First-principles data

At the RPBE level, monoclinic Ba1 Ca1 Cd4 Sb4 (P2/m) shows a near-Fermi-level density of states (DOS, window half-width ≈ 0.4 eV) of 0.042 states/eV per atom.